DFT results

crystal & symmetry & case & functional & result & expt. \\
\hline
PtZnMoTa & Pmmm & - & PBEsol & νH 0.353; isotropic aggregate VP 4.720 km s⁻¹; speed of sound (shear waves, polycrystal) 2.252 km s⁻¹; Debye temperature from elastic constants 304.7 K & - \\
InPd4Lu & F-43m & - & HSE06 & νH 0.367; isotropic aggregate VP 4.049 km s⁻¹; speed of sound (shear waves, polycrystal) 1.854 km s⁻¹; Debye temperature from elastic constants 238.5 K & - \\
zinc-blende magnesium telluride & - & - & r2SCAN & νH 0.338; isotropic aggregate VP 3.873 km s⁻¹; speed of sound (shear waves, polycrystal) 1.918 km s⁻¹; Debye temperature from elastic constants 198.4 K & - \\
NaCs3Se & Pm-3m & - & SOGGA & νH 0.282; isotropic aggregate VP 2.255 km s⁻¹; speed of sound (shear waves, polycrystal) 1.243 km s⁻¹; Debye temperature from elastic constants 101.7 K & - \\
Rh6Mg2C & Fm-3m & - & PBEsol & νH 0.301; isotropic aggregate VP 6.088 km s⁻¹; speed of sound (shear waves, polycrystal) 3.248 km s⁻¹; Debye temperature from elastic constants 455.9 K & - \\
Zr2Rh6B & Fm-3m & - & HSE06 & νH 0.298; isotropic aggregate VP 6.120 km s⁻¹; speed of sound (shear waves, polycrystal) 3.283 km s⁻¹; Debye temperature from elastic constants 451.8 K & - \\
SnAu4Mg & F-43m & - & PBEsol & νH 0.405; isotropic aggregate VP 3.345 km s⁻¹; speed of sound (shear waves, polycrystal) 1.338 km s⁻¹; Debye temperature from elastic constants 167.8 K & - \\
cubic perovskite NbCaO3 & - & - & HSE06 & νH 0.333; isotropic aggregate VP 7.931 km s⁻¹; speed of sound (shear waves, polycrystal) 3.971 km s⁻¹; Debye temperature from elastic constants 569.3 K & - \\
WV6Ge & Pm-3 & - & PBEsol & νH 0.323; isotropic aggregate VP 6.057 km s⁻¹; speed of sound (shear waves, polycrystal) 3.098 km s⁻¹; Debye temperature from elastic constants 434.6 K & - \\
Ag4AlTa & F-43m & - & PBEsol & νH 0.400; isotropic aggregate VP 4.095 km s⁻¹; speed of sound (shear waves, polycrystal) 1.671 km s⁻¹; Debye temperature from elastic constants 217.5 K & - \\
beryllia & Pm-3n & - & PBEsol & νH 0.277; isotropic aggregate VP 10.90 km s⁻¹; speed of sound (shear waves, polycrystal) 6.053 km s⁻¹; Debye temperature from elastic constants 987.4 K & BeO (P63mc): Poisson's ratio 0.26 (ceramic), longitudinal speed of sound 11910 m/s (porosity 0.006), transverse speed of sound 7.41 km/s (298 K), Debye temperature 1173 K \\
Cu7Au & Fm-3m & - & PBEsol & νH 0.346; isotropic aggregate VP 4.736 km s⁻¹; speed of sound (shear waves, polycrystal) 2.300 km s⁻¹; Debye temperature from elastic constants 334.7 K & - \\
Mg6GeO8 & Fm-3m & - & PBEsol & νH 0.204; isotropic aggregate VP 8.535 km s⁻¹; speed of sound (shear waves, polycrystal) 5.202 km s⁻¹; Debye temperature from elastic constants 796.6 K & - \\
Sc6Zn2O & Fm-3m & - & HSEsol & νH 0.214; isotropic aggregate VP 6.219 km s⁻¹; speed of sound (shear waves, polycrystal) 3.750 km s⁻¹; Debye temperature from elastic constants 468.7 K & - \\
Ti6ZnSn & Pm-3 & - & PBEsol & νH 0.276; isotropic aggregate VP 5.904 km s⁻¹; speed of sound (shear waves, polycrystal) 3.283 km s⁻¹; Debye temperature from elastic constants 428.0 K & - \\
AlPtRhHf & I-4m2 & - & PBEsol & νH 0.363 & - \\
Nb6IrSn & Pm-3 & - & PBEsol & νH 0.317; isotropic aggregate VP 5.522 km s⁻¹; speed of sound (shear waves, polycrystal) 2.858 km s⁻¹; Debye temperature from elastic constants 367.8 K & - \\
PdCuV6 & Pm-3 & - & PBEsol & νH 0.310; isotropic aggregate VP 6.567 km s⁻¹; speed of sound (shear waves, polycrystal) 3.443 km s⁻¹; Debye temperature from elastic constants 487.7 K & - \\
Rh2Re & Immm & - & PBEsol & νH 0.261; isotropic aggregate VP 6.149 km s⁻¹; speed of sound (shear waves, polycrystal) 3.498 km s⁻¹; Debye temperature from elastic constants 483.2 K & - \\
Ga2Ge2O7 & Fd-3m & - & PBEsol & νH 0.367; isotropic aggregate VP 7.004 km s⁻¹; speed of sound (shear waves, polycrystal) 3.212 km s⁻¹; Debye temperature from elastic constants 506.2 K & - \\
SnCu2Y & Fm-3m & - & PBEsol & νH 0.328; isotropic aggregate VP 4.372 km s⁻¹; speed of sound (shear waves, polycrystal) 2.213 km s⁻¹; Debye temperature from elastic constants 284.8 K & - \\
Mg2In & Immm & - & PBEsol & νH 0.321; isotropic aggregate VP 4.071 km s⁻¹; speed of sound (shear waves, polycrystal) 2.089 km s⁻¹; Debye temperature from elastic constants 247.3 K & - \\
ZnPd7 & Fm-3m & - & PBEsol & νH 0.369; isotropic aggregate VP 4.797 km s⁻¹; speed of sound (shear waves, polycrystal) 2.183 km s⁻¹; Debye temperature from elastic constants 301.3 K & - \\
AlMgCu6 & Fm-3m & - & PBEsol & νH 0.349; isotropic aggregate VP 5.152 km s⁻¹; speed of sound (shear waves, polycrystal) 2.479 km s⁻¹; Debye temperature from elastic constants 359.1 K & - \\
WCrMo4Ta2N4 & I4mm & - & PBEsol & νH 0.278; isotropic aggregate VP 6.588 km s⁻¹; speed of sound (shear waves, polycrystal) 3.651 km s⁻¹; Debye temperature from elastic constants 532.5 K & - \\
calcium fluoride & Fm-3m & relaxed from Immm & PET-OMAD-S (machine-learned potential) & νH 0.277; isotropic aggregate VP 6.567 km s⁻¹; speed of sound (shear waves, polycrystal) 3.649 km s⁻¹; Debye temperature from elastic constants 511.2 K & Poisson's ratio 0.29 (cubic, polycrystal, 293 K), longitudinal speed of sound 6.66 km/s (fluorite, polycrystal), transverse speed of sound 3.62 km/s (fluorite, isotropic polycrystal average), Debye temperature 474 K (fluorite, calorimetric) \\
PbRhTiLi & F-43m & - & PBEsol & νH 0.333; isotropic aggregate VP 4.490 km s⁻¹; speed of sound (shear waves, polycrystal) 2.248 km s⁻¹; Debye temperature from elastic constants 299.5 K & - \\
FeMnTe2 & P-4m2 & - & rVV10 & νH 0.268 & - \\
MoWTaHf & Cmm2 & - & PBEsol & νH 0.356; isotropic aggregate VP 4.400 km s⁻¹; speed of sound (shear waves, polycrystal) 2.083 km s⁻¹; Debye temperature from elastic constants 271.0 K & - \\
Sn2Ir3CoSc6 & I4mm & - & r2SCAN & νH 0.299; isotropic aggregate VP 4.494 km s⁻¹; speed of sound (shear waves, polycrystal) 2.408 km s⁻¹; Debye temperature from elastic constants 301.9 K & - \\
Cu4SnSb & R-3m & - & PBEsol & νH 0.451; isotropic aggregate VP 3.752 km s⁻¹; speed of sound (shear waves, polycrystal) 1.121 km s⁻¹; Debye temperature from elastic constants 149.5 K & - \\
Sc6Ca4O13 & I-43m & - & PBEsol & νH 0.379; isotropic aggregate VP 6.302 km s⁻¹; speed of sound (shear waves, polycrystal) 2.785 km s⁻¹; Debye temperature from elastic constants 359.6 K & - \\